According to r2SCAN meta-GGA, a Zn atom (bonded to 3 O; 3.89 Å from the defect) at an O vacancy (charge 0; the missing O was bonded to 2 In and 1 Zn; nearest metals Zn at 1.6 Å, In at 1.7 Å, In at 1.8 Å, In at 3.3 Å and Zn at 3.6 Å) in amorphous InZnO_x (In/Zn = 1/2) (remark: such values missed their lab check; a learned potential made the glass) has a quadrupole coupling C_Q of ⁶⁷Zn of 51.2 MHz and a field-gradient asymmetry η of 0.04. According to HSE06 on r2SCAN geometries, an O atom (bonded to 3 Ga and 1 Zn at 1.85 to 2.17 Å) in amorphous In-Ga-Zn-O (In:Ga:Zn = 1:4:1) (pristine, quenched model 7) (remark: such values missed their lab check; a learned potential made the glass) has a quadrupole coupling C_Q of ¹⁷O of -2.55 MHz. According to RPBE//rev-vdW-DF2, AlH2(N(CH3)3)* → AlH2* + N(CH3)3* on Al/Ru-terminated RuAl(110) (remark: this method puts whole depositions too far uphill) has a reaction energy (each species adsorbed separately) of 0.69 eV. According to HSE06 hybrid DFT, an Al-on-Ge substitution in α-quartz GeO2 in P3_121, no. 152 (total magnetization (μB): 2 for q = +1, 1 for q = 0, metastable minimum for q = 0) (remark: such energies were too low in their lab check) has a vertical emission energy if radiative (electron capture at charge +1) of 3.69 eV and a vertical photoionization energy (hole release from charge +1) of 1.89 eV. At the harmonic transition-state theory on optB88-vdW//rev-vdW-DF2 level, the reaction SiH3Cl* → SiH3* + Cl* on Si-terminated IrSi(011) (axes b < a < c) precovered with 7.6 Si per nm² (1.57 nm² cell) (remark: the same calculation in rev-vdW-DF2 missed its lab check on clean surfaces' barriers; the surface itself rearranges) shows a log10 of the backward rate constant in s⁻¹ (300 °C, per site at unit coverages) of -0.6. According to ωB97X-D3(BJ), the gas-phase reaction of Mo(CH2CHCHCH2)2 with NH3 giving the oxidative-addition product MoH(CH2CHCHCH2)2(NH2) has a N-H distance (broken bond, in the product) of 2.85 Å, a N-H Mayer bond order (broken bond, in the product) of 0.00, a Mo-N distance (new bond in the product) of 1.97 Å, a Mo-N Mayer bond order (new bond in the product) of 1.13, a Mo-H distance (new bond in the product) of 1.68 Å and a Mo-H Mayer bond order (new bond in the product) of 0.86. At the r2SCAN-D4/SMD//B3LYP-D4 level, the wet H3PO4 etch of the Si-O bond in Si(OH)3-OSi(CH3)3, a cluster representing a silylated oxide or low-k film (associative pathway, 3 additional explicit waters, etchant concentration 1 mol/L) (remark: this method missed its lab check; in ωB97M-V/SMD it lies below a neighboring minimum, so is no barrier from that side) shows a Gibbs energy of the first transition state relative to the separated reactants (Si-O forms, 25 °C) of 59.1 kJ/mol and a Gibbs energy of the fifth transition state relative to the separated reactants (Si-O breaks, 25 °C) of 67.0 kJ/mol. According to HSE06 on r2SCAN geometries, Al on Ge's site at the perfect screw dislocation in Ge in Fd-3m (Burgers vector 1/2⟨110⟩, line along ⟨110⟩, core structure: glide set, reconstructed with a double period, one defect per 16.1 Å of line) (remark: the same calculation in r2SCAN missed its lab check in Si; an electronic state is unsure) has a binding energy to the dislocation (positive if they attract, charge -1) of 0.22 eV. At the level of a mean-field microkinetic model on optB88-vdW//rev-vdW-DF2 (worse than guessing on published processes), the Co(tmeda)Cl2 plus SiH(CH3)3 thermal ALD route to Co on Co(0001), precursor dosed first (doses: 10 Pa for 2 s then 100 Pa for 10 s, with 5 s purges, tmeda: tetramethylethylenediamine) (remark: this model missed its lab check; the model has no sink for the precursor's carbon, so any that stays limits growth; saturation is unsure, as dense layers rebuild the surface; no growth of Co, with solid C favoured; that may be false, as this functional puts deposition too far uphill) shows a net Co growth per cycle (100 °C) of 0.00 atoms/nm², a net Co growth per cycle (200 °C) of 0.00 atoms/nm², a net Co growth per cycle (300 °C) of 0.00 atoms/nm² and a net Co growth per cycle (400 °C) of 0.00 atoms/nm². According to ωB97X-D3(BJ), the product complex in the Ti(CH3)Cl2 + SiH3Cl abstraction channel of the gas-phase Ti(CH3)Cl3 + SiH3 reaction (spin multiplicity 2) has an entropy at 298 K and 1 bar relative to the separated reactants of -125.8 J/(mol K), a total Hirshfeld charge on the first reactant's atoms of -0.23 e and a net spin population on the first reactant's atoms of 0.99. According to DD-PBE0 on HSE06 geometries, a La-on-Hf substitution neighboring a Zr-on-Hf substitution in baddeleyite-type HfO2 (charge +1, spin 1, about C1 symmetry, nucleus: Hf with 7 O at 2.00 to 2.30 Å, 3.98 Å from the atom with the most spin) (remark: the isotropic part lacks core polarization) has an isotropic ¹⁷⁷Hf hyperfine coupling a of -11.3 MHz and an axial ¹⁷⁷Hf hyperfine coupling b (A∥ = a + 2b) of 0.59 MHz. At the DFT (PBEsol) level, a single Re adatom at a B step (with a triangular microfacet) of Re(0001) (remark: the same calculation in r2SCAN+rVV10 missed its lab check on metal adatoms) shows an adsorption energy at the step's foot, from the free atom (negative if bound) of -7.897 eV. At the r2SCAN+rVV10 on rescaled r2SCAN geometries level, interstitial Cl in ZrB2 in P6/mmm, no. 191 (energetically preferred site, Cl with 2 neighboring B, referenced to Cl2 gas) (remark: not checked against measurements) shows a solution energy (without zero-point energy) of 10.89 eV and a solution energy (with zero-point energy from r2SCAN) of 10.97 eV. According to a collision-limit estimate on CCSD(T)//PBE0-D3(BJ) with Lindemann falloff, the gas-phase reaction RhO2 → RhO + O (remark: not checked against measurements; a large T1 diagnostic; the program warned about an electronic state) has a log10 of an upper bound on the rate constant in s⁻¹ (300 °C, in 100 Pa of N2) of -30.8. According to HISS, a Sn-on-Ga substitution neighboring a vacant Zn site in ZnGaInO4 in P2/m, no. 10 (ordered cations, spin moment of 1 μB in the +2 charge state and 0 μB in the +1 charge state) (remark: one charge is never the lowest (negative U)) has a mass-weighted displacement ΔQ between the charge states (+2/+1) of 3.16 amu^½ Å and a largest displacement of an atom between the charge states (+2/+1) of 0.26 Å. At the r2SCAN+rVV10 level, the reaction Mg(C5H5)2(g) → MgC5H5* + C5H5* (dissociative adsorption; MgC5H5 goes to the Al atom and C5H5 to the N atom) at two top atoms that face each other across a trough (bare Al and bare N) on clean AlN(10-10) (1.23 nm² cell) (remark: not checked against measurements) shows an adsorption energy before reaction (negative if bound) of -3.51 eV and a reaction energy (from the separated reactants to the product, at the best site found) of -0.18 eV. At the r2SCAN on r2SCAN+rVV10 geometries level, a C atom (in C2H5Zn; bonded to 3 H and C) of the adsorbed product of the step ZnEt2 → ZnEt* + Et* on clean rutile TiO2(110) surface (surface coverage 0.87 nm⁻²) (remark: the product may have lower forms) shows a Bader charge of C (ground state) of 0.04 e, a Bader charge of C (with the core hole, counting its charge) of -1.10 e and an adsorbate's gain of Bader electrons with the core hole (which overstates the charge transfer) of 0.14. According to r2SCAN-D4/SMD//B3LYP-D4, the Zr(OH)3-NH2 + H2O reaction (aq, Zr–N cleavage, cluster model of oxidized Zr nitride surface) (hydrolysis pathway, in pure water, 3 extra water molecules treated explicitly) (remark: this method missed its lab check; includes the metal's uptake of water; the metal may hold too few waters) has a Gibbs energy of the product complex relative to the separated reactants (25 °C) of -93.7 kJ/mol. At the TASK on r2SCAN+rVV10 geometries level, 2H-MoSe2 (P63/mmc) with S on 2.08% of the Se sites (6.7×10²⁰ cm⁻³) (bulk layered crystal, periodic array of neutral dopants, at the undoped r2SCAN+rVV10 lattice, no spin-orbit coupling) (remark: not checked against measurements) shows a band velocity relative to the undoped band's (corrected for the array's band folding, conduction band, at the level that one electron per dopant would reach) of 1, a spectral weight kept by the unfolded band (conduction band, at the level that one electron per dopant would reach) of 94 %, a share of the band on S (conduction band, at the level that one electron per dopant would reach) of 0.4 % and a share of the band on the replaced atom before doping (conduction band, at the level that one electron per dopant would reach) of 0.5 %. At the transition-state theory on PBE0-D3(BJ) with Lindemann falloff level, the gas-phase reaction CH3CH2NH2 → C2H4 + NH3 (remark: the same calculation in ωB97M-V missed its lab check on main-group rates) shows a log10 of the rate constant in s⁻¹ (300 °C, in 100 Pa of N2) of -11.8. According to r2SCAN on HSE06 geometries, interstitial Pt in wurtzite GaN (charge +1, spin 1/2, about C1 symmetry, nucleus: Ga with 4 N at 1.89 to 2.10 Å and 1 Pt at 2.45 Å, 2.45 Å from the atom with the most spin) has a net spin on the atom (in its Voronoi cell) of 0.001 electrons. According to r2SCAN meta-GGA, vacancy-mediated migration of Pt in NbC in Fm-3m, no. 225 (Nb-substitutional, in a pair with V_Nb, rich limits at Δμi = 0 or zero vacancy formation energy, whichever is reached first, without other compounds) (remark: this method missed its lab check; diffusion in real samples may be far faster) has an activation energy of diffusion with equilibrium vacancies (Nb-rich) of 6.66 eV and an activation energy of diffusion with equilibrium vacancies (C-rich) of 6.60 eV. At the ωB97M(2) with measured sublimation enthalpies and rev-vdW-DF2's formation energy of the solid level, the reaction Cu(hfac)2(g) + 2 Al(CH3CH(CH2)CH3)3(g) → CuAl2(s) + 3/2 CF3CHCHC(CF3)O(g) + 6 CH3C(CH2)CH3(g) + 5/2 CO(g) + H2(g) + 3 HF(g) (hfac: hexafluoroacetylacetonate) (remark: the same calculation in ωB97M-V missed its lab check) shows a reaction enthalpy at 298 K of 3.15 eV. According to PW6B95-D3(BJ)//ωB97X-D3(BJ), the gas-phase protolysis WH2Cl3 + H2 → WH3Cl2 + HCl (remark: the same calculation in ωB97M-V missed its lab check on transition metals' reaction enthalpies; a structure keeps a stray imaginary mode; strong spin-orbit coupling is left out) has a reaction enthalpy at 298 K of 99.0 kJ/mol.